Computed values

r2SCAN predicts that cubic V<sub>3</sub>In (space group Pm-3n, cubic) (pressure: 6 GPa) has a lowest optical phonon at the zone centre (negative if imaginary) of 81.97 cm⁻¹.

HSE03 predicts that ZrS (space group P4/nmm) has a density of states within about 0.2 eV of the Fermi level of 0.576 states/eV per atom.

r2SCAN gives orthorhombic ordered K<sub>0.5</sub>Na<sub>0.5</sub>Mg<sub>0.25</sub>Zn<sub>0.75</sub>P (space group Fmm2, orthorhombic) a computed band gap of 1.29 eV.

PET-OMAD-S (machine-learned potential) gives tetragonal SrCu<sub>2</sub>O<sub>2</sub> (space group I4<sub>1</sub>/amd, tetragonal) a volume of 14.2 Å³ per atom.

PBEsol gives triclinic KSnS<sub>3</sub> (space group P-1, triclinic) a bulk modulus of 18 GPa.

PET-OMat-S (machine-learned potential) predicts that tetragonal TaNi<sub>2</sub>Al<sub>3</sub> (space group P4/mmm, tetragonal) has a shear modulus (Hill average) of 75.20 GPa, a Young's modulus (Hill average) of 194.8 GPa, an elastic constant C11 of 245.2 GPa, an elastic constant C12 of 95.45 GPa, an elastic constant C13 of 138.9 GPa and an elastic constant C33 of 192.7 GPa.

GFN1-xTB (tight binding) predicts that orthorhombic Si<sub>2</sub>Ge<sub>3</sub>C (space group Imm2, orthorhombic) has a volume of 19.5 Å³ per atom.

PET-OMAD-S (machine-learned potential) gives hexagonal NaIrS<sub>2</sub> (space group P6<sub>3</sub>/mmc, hexagonal) an energy of formation of -0.73 eV per atom.